{"formula": "Lu(OH)2Cl", "sg": "P21/m", "xc": "GGA-PBE", "formation energy [eV per atom]": -2.05}
{"formula": "I4 Si1 Sr4", "sg": "C2/m, no. 12", "xc": "r²SCAN+rVV10", "formation energy [eV per atom]": -1.51}